{"compound": "Ir4HgGa3", "space_group": "P4/mmm", "system": "on the lattice of Ir4ZnGa3", "method": "PBEsol", "reflectance at 589 nm [%]": 50.26, "refractive index n (λ = 589 nm)": 3.508, "extinction coefficient k at 589 nm": 2.809, "refractive index n (λ = 193 nm)": 2.606, "extinction coefficient k at 193 nm": 1.728}